SiHCl3 on Si-terminated Mo3Si(110) with 16.3 O atoms per nm² preadsorbed, 1.35 nm² cell
functional: rev-vdW-DF2
remark: the surface itself rearranges; the layer rearranges into a lower form than its reference; the search may have missed a lower arrangement of the layer; may include a further rebuilding of the surface
max. Cl-Si bond length (adsorbate): 2.06 Å
adsorbate Si–H bond length: 1.47 Å

SiH2Cl2 adsorbed on Si-terminated tetragonal WSi2(112) precovered with 12.9 O per nm², 1.24 nm² cell
functional: rev-vdW-DF2
remark: the surface itself rearranges; may include a further rebuilding of the surface
max. Cl-Si bond length (adsorbate): 2.08 Å
adsorbate Si–H bond length: 1.48 Å